{"compound": "SrCa2PN", "space_group": "Pnma", "method": "r²SCAN", "mean atomic volume [Å^3/atom]": 23}
{"compound": "tetragonal In5IrK", "space_group": "P4/mmm", "method": "r²SCAN", "mean atomic volume [Å^3/atom]": 25}